Computed values

When monolayer SnSe in the SnS structure (relaxed from a polar start) is calculated with DFT (PBEsol) (remark: not checked against measurements; it has no polar well), the lattice parameter in the armchair direction is 4.236 angstrom, the lattice parameter (zigzag) is 4.237 angstrom, the thickness d (outermost atomic plane to outermost atomic plane) is 2.70 angstrom and the polar displacement of the metal atoms along the armchair direction is 0.007 angstrom.
We ran HSE06+D3(BJ)//r2SCAN+rVV10 on a 2-atom Ag cluster on a free monolayer of MoS2, with one top S in 16 missing (lowest form found, unreacted with the surface) (remark: the same calculation in r2SCAN+rVV10 missed its lab check; a much lower form may have been missed; the flat form isn't level) and found that its energy released per atom on forming the adsorbed cluster from free gas-phase atoms (positive if exothermic) is 2.05 eV.
We ran r2SCAN ΔSCF on an In atom (neighbours O at 2.05, 2.14, 2.19, 2.22, 2.25 and 2.36 Å; nearest metal Zn at 3.01 Å; 2.95 Å from the defect) at interstitial H (charge +1; as a hydroxyl; nearest metals Zn at 2.4 Å, Zn at 2.6 Å, Zn at 2.9 Å, In at 2.9 Å and In at 3.4 Å) in amorphous In-Ga-Zn oxide (In:Ga:Zn = 1:1:2) (remark: not checked against measurements; a learned potential made the glass; without the cell's charged background, about 0.2 eV higher per unit of positive charge) and found that its ΔEB(In 3d) with respect to the pristine-film In average is 0.23 eV.
When As substituting for Si at the Σ5 (210)[001] symmetric tilt grain boundary in diamond-cubic Si (charge +1, one solute atom per 0.99 nm²) is calculated with HSE06 hybrid DFT (remark: not checked against measurements; no finite-size charge correction), the lowest segregation energy, referenced to a substitutional site in bulk Si (negative values favour segregation) is -0.13 eV.